crystal & space group & system & theory & remark & result \\
\hline
CsCu2P & I41/amd & at 0.5 GPa & r²SCAN & doubtful & directionally averaged hole effective mass (harmonic mean) 0.853 mₑ \\
triclinic C$_{4}$H$_{10}$N$_{4}$Te$_{2}$ & #2 & at a pressure of 4 GPa & CAM-B3LYP & - & calculated band gap 5.82 eV \\